{"formula": "4H-SnS2", "sg": "P63mc", "case": "sheet, 3 layers", "xc": "r2SCAN+rVV10", "ionization energy [eV]": 6.98, "observed": "SnS2 (P-3m1): ionisation energy = 6.44 eV (single crystal, 300 K, slight surface contamination, possible band bending, XPS)"}
{"formula": "rhombohedral InGaS2", "sg": "R3m", "case": "2D sheet, 4 layers thick", "xc": "HSE06@PBE", "remark": "doubtful", "ionization energy [eV]": 6.66}